Calculated properties

rev-vdW-DF2 with HSE06 band edges run on zinc-blende aluminum phosphide (space group F-43m), vanadium dopant on an Al site, with the pure elements as reservoirs (remark: not checked against measurements) finished: formation energy for E_F in the middle of the band gap = 1.70 eV, most stable charge state with the Fermi level at midgap = 0.00 e
r²SCAN+rVV10 with HSE06 band edges run on cristobalite-like GeSe2 (space group I-42d), Cd on Ge's site, with the pure elements as reservoirs (remark: not checked against measurements) finished: formation energy for E_F in the middle of the band gap = 0.67 eV, most stable charge state with the Fermi level at midgap = -2 e
r²SCAN+rVV10 with HSE06 band edges run on InSb (indium antimonide), Li(i), with the pure elements as reservoirs (remark: an unsure finite-size correction; a lower state may be missing; not checked against measurements) finished: formation energy for E_F in the middle of the band gap = -0.96 eV, most stable charge state with the Fermi level at midgap = 1 e
rev-vdW-DF2 with HSE06 band edges run on Al1 Ga1 Sb2 (space group P-4m2), B(Ga), an ordered alloy, with the pure elements as reservoirs (remark: not checked against measurements) finished: formation energy for E_F in the middle of the band gap = 1.60 eV, most stable charge state with the Fermi level at midgap = 0.00 e
rev-vdW-DF2 with HSE06 band edges run on rhombohedral bismuth telluride (space group R-3m), Ru(i), with the pure elements as reservoirs (remark: a lower state may be missing; not checked against measurements) finished: formation energy for E_F in the middle of the band gap = 1.65 eV, most stable charge state with the Fermi level at midgap = 2 e
rev-vdW-DF2 with HSE06 band edges run on rhombohedral aluminum fluoride, Nb(Al), with the pure elements as reservoirs (remark: not checked against measurements) finished: formation energy for E_F in the middle of the band gap = 3.66 eV, most stable charge state with the Fermi level at midgap = 1 e
DFT-HSE06 run on Ge4 S3 Se1 (space group P-1), Bi(Se), an ordered alloy, with the pure elements as reservoirs (remark: not checked against measurements) finished: formation energy for E_F in the middle of the band gap = 1.91 eV, most stable charge state with the Fermi level at midgap = -1 e, ΔE_f(q = +1) with the Fermi energy at the VBM = 1.84 eV, ΔE_f(q = 0) with the Fermi energy at the VBM = 2.17 eV, ΔE_f(q = -1) with the Fermi energy at the VBM = 2.72 eV
r²SCAN with HSE06 band edges run on ceria (CeO2), K(i), with the pure elements as reservoirs (remark: a lower state may be missing; not checked against measurements) finished: formation energy for E_F in the middle of the band gap = 1.90 eV, most stable charge state with the Fermi level at midgap = 1 e